Simulation summary

## CrPuO3 (Pnma)
r2SCAN+U results
total magnetic moment per atom: 1.0 μB per atom